Computed values

tetragonal Co$_{15}$Ga$_{17}$ (I4/mmm) / r2SCAN / density ρ 9.00 g/cm3 / crystal binding energy relative to isolated atoms 3.86 eV atom⁻¹ / DOS at E$_F$ 0.248 per eV per atom
KCu3WS4 (P2) / r2SCAN / density ρ 4.42 g/cm3 / energy above the lowest-energy combination of other phases 215 meV atom⁻¹ / crystal binding energy relative to isolated atoms 4.08 eV atom⁻¹
orthorhombic Li$_4$YMgN$_3$ (C222) / r2SCAN / density ρ 2.95 g/cm3 / energy above the lowest-energy combination of other phases 107 meV atom⁻¹ / crystal binding energy relative to isolated atoms 3.73 eV atom⁻¹
monoclinic Co$_5$Pt$_4$ (C2/m) / r2SCAN / density ρ 15.10 g/cm3 / energy above the lowest-energy combination of other phases 63 meV atom⁻¹ / crystal binding energy relative to isolated atoms 5.22 eV atom⁻¹ / DOS at E$_F$ 0.74 per eV per atom